Simulation summary

* lateral Ru transport along the coincidence interface of the (111) face of Rh with the Si-terminated (111) face of 3C-SiC, 4:3 surface unit cells, twist angle 30°, in-plane strain in SiC of 0.7% and 0.7%: RPBE (remark: the same calculation in r2SCAN missed its lab check; an idealized interface) relative energy of substitutional Ru, referenced to the most stable Ru state there 0.00 eV, relative energy of the substitutional Ru–vacancy pair on Rh sites, referenced to the most stable Ru state there 1.36 eV
* Ru diffusion along the Σ3 (111)[1-10] symmetric tilt grain boundary in fcc Rh: r2SCAN (remark: this method missed its lab check) relative energy of substitutional Ru, referenced to the most stable Ru state there 0.00 eV, relative energy of the substitutional Ru–vacancy pair on Rh sites, referenced to the most stable Ru state there 1.58 eV
* bulk diffusion of Ru in Mo: r2SCAN (remark: this method missed its lab check) relative energy of substitutional Ru, referenced to the most stable Ru state there 0.00 eV, relative energy of the substitutional Ru–vacancy pair on Mo sites, referenced to the most stable Ru state there 2.68 eV